Simulation summary

r²SCAN+rVV10 predicts that the band of the bend of OH bonded to Si (mixed with the Si-O stretch of OH bonded to Si; motion of the slab's own bonds; 3 modes per cell) at the reacting site after the step O-H* + HfI4 → O-HfI3* + HI on SiO2(101) (α-cristobalite, 4.9 single silanols/nm²) (slab model with a cell area of 1.6 nm²) (remark: not checked against measurements; the product may have lower forms; less sure, as it couples to atoms that were held) has an out-of-plane IR intensity per cell of 150 km/mol.